Computed values

HSE06 predicts that the titanium–fluorine complex (Ti<sub>Hf</sub>–F<sub>O</sub>) in baddeleyite-type HfO<sub>2</sub> (charge 0, spin 1/2, on the O site with 3 Hf at a mean 2.08 Å, about C1 symmetry, nucleus: F with 2 Hf at 2.12 to 2.24 Å and 1 Ti at 2.21 Å, part of the defect, 2.21 Å from the atom with the most spin) (remark: in a test radical the isotropic part was over 25% off the all-electron value) has a Fermi contact hyperfine constant for ¹⁹F of 0.54 MHz and an anisotropic hf coupling A<sub>aniso</sub> of ¹⁹F (A∥ = A<sub>iso</sub> + 2A_aniso) of 12.0 MHz.